Simulation summary

At the PBE level, the neutral Bi vacancy (V_Bi) in anti-ThCr2Si2-type La2BiO2 (25-atom supercell, elemental reference states) shows an E_form of 1.3 eV.
At the PBEsol level, the MoGeSi (100) surface (space group I4mm, tetragonal) (4.9 Å thick layer) shows an electronic DOS in a window of about ±0.2 eV centered on the Fermi energy of 0.606 states/eV per atom.
At the PBE level, MnFePdNi3Pt2 (space group Amm2, orthorhombic) shows a heat of formation of -0.2 eV/atom.
At the PBE level, neutral H in an interstitial position (H_i) in HfTaCN (space group R3m, rhombohedral) (28 atoms/cell) shows an electronic DOS in a window of about ±0.4 eV centered on the Fermi energy of 0.275 states/eV per atom.